First-principles data

gallium nitride, H_i defect, charge +1, C3v symmetry, atom: the defect's H, with 1 N and 1 Ga as neighbours / r2SCAN meta-GGA / ∠N–H–Ga: 179 °